Simulation summary

PBE predicts that an ordered Sc0.5In0.5N(010) slab in C2/m (thickness t = 6.5 Å) has an electron affinity of 3.98 eV.
PBE gives C14 Be2Cr (remark: doubtful) a lattice constant a of 4.204 Å, a lattice constant c of 6.893 Å, a density of 4.409 g/cm³, a mean distance to the nearest neighbour of 2.201 Å and a shortest distance between two atoms of 2.057 Å. In experiments on Be2Cr (P63/mmc), a = 4.26, c = 6.96 Å (C14) and the density is 4.34 g/cm³ (X-ray density).
LDA gives a Mo3NbTaTi(010) slab in Cmm2 (thickness t = 9.1 Å) a mean distance to the nearest neighbour of 2.676 Å, a distance between the film's outermost nuclei of 6.879 Å and a shortest distance between two atoms of 2.634 Å.
PBEsol gives an ordered In0.5Ga0.5P0.5As0.5(11-20) slab in P3m1 (thickness t = 6.1 Å) a surface energy of 0.55 J/m2.
PBEsol gives γ-molybdenum monocarbide a density of states within about 0.2 eV of the Fermi level of 0.218 states/eV per atom and a mean Fermi velocity of 5.552 10⁵ m/s.
PBE predicts that a D019 Co3Mo(0001) slab in P6_3/mmc (thickness t = 6.1 Å) has a net magnetic moment of 0.46 μB/atom.
r2SCAN gives a neutral missing O atom (site 3 of 4) in MgO6Zn5 in R3 (24-site supercell, all Δμ = 0 relative to the elemental phases) a formation energy of 4.77 eV.
PBE gives Ag substituting for Os in Os in P63/mmc (1 in 36) a lattice constant a of 2.755 Å, a lattice constant c of 4.363 Å, a mean distance from the doped site to its 12 nearest neighbours of 2.775 Å and a change in volume per atom of 0.459 %.
LDA predicts that Mo2NbTi in Imm2 has a formation energy of -0.15 eV/atom.
PBE gives neutral C on the Si site in C3GeSi4 in P-43m (32-site supercell, all Δμ = 0 relative to the elemental phases) a formation energy of 3.11 eV.
AM05 predicts that Se replacing S in zirconium sulfocarbide MAX phase (site fraction 1/8) has a density of states within about 0.4 eV of the Fermi level of 0.237 states/eV per atom.
PBEsol predicts that the (110) surface of LiBi in P4/mmm (7.1 Å film) (remark: doubtful) has a density of states within about 0.2 eV of the Fermi level of 0.501 states/eV per atom.
PBEsol gives an ordered GaAs0.75Sb0.25(010) slab in Cm (thickness t = 4.1 Å) an electron affinity of 3.80 eV.
r2SCAN gives ordered Na2Se0.75S0.25 in Pm-3m a hole mass (harmonic mean over directions) of 0.921 m_e.
r2SCAN gives LaO7YZr2 in Imma a density of 5.729 g/cm³, a mean distance to the nearest neighbour of 2.145 Å, a lattice constant a of 7.530 Å, a lattice constant b of 7.535 Å, a lattice constant c of 10.67 Å and a mean distance from La to its 8 nearest neighbours of 2.537 Å.
revPBE+D3(BJ) predicts that an ordered In0.2Ga0.4Al0.4As(100) slab in I-4m2 (thickness t = 8.1 Å) (remark: doubtful: it includes the strain energy of another functional's geometry) has a surface energy of 0.94 J/m2.
PBEsol gives a (100) film of ordered PtGe0.5Si0.5 (~10 Å slab cut parallel to the {110} planes of the tetragonal parent structure) (remark: doubtful) a work function of 4.91 eV.
PBE predicts that a PbSe5Sn4(110) slab in I4/mmm (thickness t = 12.0 Å) has an electron affinity of 3.56 eV.
PBE predicts that an AgCuZn3(11-20) slab in P3m1 (thickness t = 8.5 Å) has a calculated band gap of 0.00 eV.
PBE+D3(BJ) gives a rock-salt caesium chloride(001) slab in Fm-3m (thickness t = 6.9 Å) a calculated band gap of 4.64 eV. In experiments on bulk CsCl (Pm-3m), the band gap is 8.3 eV.
PBE+D3(BJ) predicts that Mg substituting for In in InGaSSe in P-6m2 (1 in 8) has a lattice constant a of 3.813 Å, a lattice constant c of 15.88 Å, a mean distance from the doped site to its 4 nearest neighbours of 2.585 Å and a change in volume per atom of -1.320 %.
r2SCAN gives the (10-10) surface of NiAs-type MgTe in P63/mmc (14.5 Å film) a mean distance to the nearest neighbour of 2.932 Å, a distance between the film's outermost nuclei of 13.46 Å and a shortest distance between two atoms of 2.894 Å.
r2SCAN+rVV10 gives ordered NbMoS2.5Se1.5 in P3m1 (remark: doubtful: it includes the strain energy of another functional's geometry) a formation energy of -0.98 eV/atom.
PET-OMAD-S (machine-learned potential) gives an ordered Ga0.75Al0.25N(11-20) slab in P3m1 (thickness t = 4.8 Å) a surface energy of 2.01 J/m2.
PBE gives molybdenum monophosphide (MoP) in Amm2 (+2% biaxial strain in the (10-10) plane) a density of states within about 0.4 eV of the Fermi level of 0.415 states/eV per atom.
r2SCAN gives an ordered Sn0.5Ge0.5Sb(110) slab in I-42d (thickness t = 8.6 Å) (remark: doubtful: it includes the strain energy of another functional's geometry) a surface energy of 0.30 J/m2.
PBE0 gives a neutral O interstitial in Cu2O in Pn-3m (24-atom cell) a calculated gap between filled and empty levels of 0.000 eV, a net spin moment of the cell of 2 μB and a largest spin moment on one atom of 0.434 μB.
SevenNet-l3i5 (machine-learned potential) predicts that HfZrCN in R3m has a formation energy of -1.40 eV/atom.
PBE gives ScAlN2 in P4/mmm (remark: doubtful: it includes the strain energy of another functional's geometry) a formation energy of -1.45 eV/atom.
PBE gives F replacing O (site 3 of 4) in ordered Zr0.25Hf0.75O2 in P2/m (site fraction 1/16) a net spin moment of the cell of 1 μB and a largest spin moment on one atom of 0.186 μB.
PBE gives ordered Ba2ZnAs0.5P0.5Bi in Cm a volume of 34.3 Å³/atom.
PBEsol predicts that an ordered Hf0.5Zr0.5C(100) slab in P4/nmm (thickness t = 6.6 Å) has a calculated band gap of 0.00 eV.